Simulation summary

Formula & Symmetry & Method & Remark & Result \\
\hline
Fe$_4$Rh & #87 & r2SCAN & - & unscreened intraband plasma energy 5.56 eV; minimum principal-axis bare plasma energy ħω_p,min 5.48 eV; lowest-energy plasmon 8.90 eV; plasmonic quality factor −ε$_1$/ε$_2$ at 633 nm 0.12; total solar absorptance of an opaque surface 38 %; visible light transmittance of a 10 nm film 22 % \\
Pd$_3$V$_4$Te$_{16}$ & #12 & r2SCAN+rVV10 & - & V/N 26.1 Å³ per atom \\
MgMn2Pd9 & P4/mmm & r2SCAN & metallic, and in good metals electrons carry most of the heat & bulk/shear modulus ratio 3.02; compressional wave velocity 4.69 km s⁻¹; speed of sound (transverse waves) 2.25 km s⁻¹; Debye-averaged speed of sound 2.53 km s⁻¹; Θ$_D$ 306 K; minimal lattice thermal conductivity (k$_{min}$) 0.84 W m⁻¹ K⁻¹ \\
Ca$_5$V$_3$O$_{12}$Cl apatite & - & r2SCAN shifted to the HSE06 gap & - & energy at which direct absorption first reaches 1 per micrometre 5.42 eV; computed absorption onset energy minus bandgap 0.04 eV; energy at which direct absorption first reaches 10 per micrometre 5.52 eV; 589 nm absorption coefficient due to k-conserving transitions 0.00 per μm; ideal solar cell efficiency for a 0.5 μm thick absorber with direct absorption only 0.0 % \\
SrCaZnGa & #38 & r2SCAN & - & ⟨V$_{Bader}$⟩(Sr) 22.8 Å^3; ⟨V$_{Bader}$⟩(Ca) 17.4 Å^3; ⟨V$_{Bader}$⟩(Zn) 35.0 Å^3; ⟨V$_{Bader}$⟩(Ga) 38.5 Å^3 \\
orthorhombic cobalt ditelluride & #58 & r2SCAN & - & elastic constant C$_{11}$ 145 GPa; elastic constant C$_{12}$ 48.4 GPa; elastic constant C$_{13}$ 42.7 GPa; elastic constant C$_{22}$ 139 GPa; elastic constant C$_{23}$ 35.5 GPa; elastic constant C$_{33}$ 141 GPa \\
Sr$_3$La$_3$ScSe$_8$ & #166 & r2SCAN+rVV10 & - & V/N 30.0 Å³ per atom \\
Y5RhPt2 & Pbam & r2SCAN & - & Y-4d N(E$_F$) per eV per Y atom 0.84; Rh-4d N(E$_F$) per eV per Rh atom 0.089; Pt-5d N(E$_F$) per eV per Pt atom 0.12 \\
K$_2$NiAs$_2$ & #63 & r2SCAN+rVV10 & - & B$_0$ 27 GPa \\
LiCu$_2$Sn & #194 & r2SCAN & - & Fermi-level density of states g(E$_F$) in the presence of SOC 0.21 per eV per atom \\
Sr$_2$Cu$_3$AuSn$_4$ & #115 & r2SCAN & - & EFG V$_{zz}$ (Sr) 1.49 ×10²¹ V/m²; Sr quadrupolar asymmetry parameter η$_Q$ 0.00; Sr quadrupolar coupling magnitude 11.0 MHz; highest zero-field quadrupole resonance frequency of the Sr nuclei 1.83 MHz \\
CsMnSbS$_3$ & #63 & r2SCAN+rVV10 shifted to the HSE06 gap & - & real part of the refractive index for E ∥ a at 589 nm 3.12; RI at 589 nm (along b) 2.77; n$_c$(589 nm) 1.81 \\
C$_{12}$H$_{12}$IN$_3$O & #2 & r2SCAN+rVV10 & - & hole effective mass along the a axis 1.4 m_0; hole mass m$_h$ at 13° off the b-axis 26 m_0 \\
Pd$_3$Ga$_2$Al$_8$ & #65 & r2SCAN & - & V/N 16.8 Å³ per atom \\
MgTiF$_5$ & #15 & r2SCAN+U & - & electron effective mass m$_e$* along the c direction 20 m_0 \\
NbNiB$_2$ & #62 & r2SCAN & - & electronic DOS at the Fermi energy 0.23 per eV per atom \\